GFN1-xTB (tight binding) run on B4As3P [Cm] finished: volume per atom = 12.8 A^3/atom
DFT-PBEsol run on Pd3MnO6 [Cmmm] finished: volume per atom = 10.9 A^3/atom
DFT (r2SCAN) run on SnMgK2S4 [I-42m], keeping the K2MgGeS4 lattice (remark: without LO-TO splitting) finished: top zone-centre optical mode = 391 1/cm
DFT (r2SCAN) run on WZn3N4 [I-42m] finished: volume per atom = 12.1 A^3/atom
PBEsol+D3 run on CsTlCu2Br3Cl [P1], +2.4% biaxial strain in the (001) plane finished: calculated direct band gap = 2.582 eV
DFT-PBEsol run on HgMnCl2 [C2/m] finished: length of lattice vector a = 6.152 angstrom, lattice parameter b = 3.569 angstrom, c-axis length = 9.525 angstrom, mass per unit volume = 5.308 g/cm^3, average distance from each atom to its closest neighbor = 2.757 angstrom, lattice angle β of the conventional cell = 102.5 degrees
DFT (r2SCAN) run on Al3CuSc3Ge2 [P-62m] finished: electrical resistivity at 300 K = 31.4 micro-ohm cm
r2SCAN+D3(BJ) run on WVS3Se [P3m1] finished: calculated band gap = 0.00 eV
DFT (r2SCAN) run on Rb2AgIrCl6 [I4/m] (remark: doubtful) finished: low-frequency dielectric constant = 7.4
SOGGA11 run on NiCuAl2 [P-6m2] finished: frequency of the lowest Γ-point optical mode (negative values denote imaginary frequencies) = 115.7 1/cm
DFT-PBEsol run on Sc2Te3 [R-3c] finished: G_VRH = 24.50 GPa, Young's modulus (Voigt–Reuss–Hill average) = 63.49 GPa, C11 = 76.11 GPa, C12 = 32.98 GPa, C13 = 41.09 GPa
hybrid DFT (HSE06) run on Sc3NiCu2 [Cmmm] (remark: without LO-TO splitting) finished: top zone-centre optical mode = 243 1/cm
hybrid DFT (HSE06) run on Ag2CuLu3O6 [C2/m] finished: calculated band gap = 3.44 eV
rVV10 run on ZrV2S2Se4 [C2/m] finished: total magnetic moment per atom = 0.23 μB/atom
MS2 run on AlNbTiN [P-6m2] finished: formation energy from the elements = -1.03 eV per atom
DFT-PBEsol run on SnAuLa [P63mc], -2% biaxial strain parallel to (0001) finished: frequency of the lowest Γ-point optical mode (negative values denote imaginary frequencies) = 55.67 1/cm
DFT (r2SCAN) run on YCr2SiP [I4mm] (remark: not the ground state) finished: total magnetic moment per atom = 0.95 μB/atom
r2SCAN+D3(BJ) run on SrAlF6 [Fm-3m], +1.2% biaxial strain in the (001) plane finished: density of states within about 0.2 eV of the Fermi energy = 1.704 states/eV per atom
DFT (r2SCAN) run on ordered BaAgBiSe0.5S2.5 [Pm] finished: formation energy from the elements = -1.05 eV per atom
hybrid DFT (HSE06) run on PbSiO3 [Pm-3m], -4.5% biaxial strain parallel to (001) finished: calculated band gap = 2.62 eV
DFT (LDA) run on InB3P3As [P3m1] finished: density of states within about 0.2 eV of the Fermi energy = 0.192 states/eV per atom
DFT (r2SCAN) run on CuIr [I41/amd], keeping the IrRh lattice finished: electrical resistivity at 300 K = 27.9 micro-ohm cm
DFT (r2SCAN) run on TiZr2Si2 [P4/mbm] finished: volume per atom = 17.7 A^3/atom
CHGNet 0.3.0 (machine-learned potential) run on RuNb3 [Fm-3m], under 15 GPa pressure (remark: without LO-TO splitting) finished: top zone-centre optical mode = 155 1/cm
DFT (r2SCAN) run on CsCl-type AlRh, -2% biaxial strain parallel to (111) finished: density of states within about 0.2 eV of the Fermi energy = 0.244 states/eV per atom, average Fermi velocity = 6.119 10⁵ m/s, E_strain = 14.38 meV/atom, half-trace of the in-plane stress tensor (compression negative) = -8.884 GPa
r2SCAN+D3(BJ) run on Ti2HfS6 [C2/m] finished: volume per atom = 20.2 A^3/atom
DFT-PBEsol run on Al2CuCo [Pmc21] finished: formation energy from the elements = -0.33 eV per atom
hybrid DFT (HSE06) run on ordered Al2Sb0.5P0.5Bi [I-4] finished: electron effective mass = 0.12 m0
MS2 run on ZrCuP2 [P4/nmm] finished: calculated band gap = 0.00 eV
PET-OMAD-S (machine-learned potential) run on AlYN2 [C2/m] finished: formation energy from the elements = -1.43 eV per atom
DFT (r2SCAN) run on In2AgNi3Au2 [C222] finished: volume per atom = 15.4 A^3/atom
PET-MAD-S 1.6 (machine-learned potential) run on Zn2SiGeN4 [Pc] finished: formation energy from the elements = -0.68 eV per atom